Simulation summary

Q: What does GGA-PBEsol give for Ca5H5BrCl9 (space group P1, triclinic) (two dopants in close proximity)?
A: The a is 10.78 angstrom, the lattice parameter b is 10.94 angstrom, the lattice parameter c is 11.01 angstrom and the d_min(Br–Br) is 3.954 angstrom.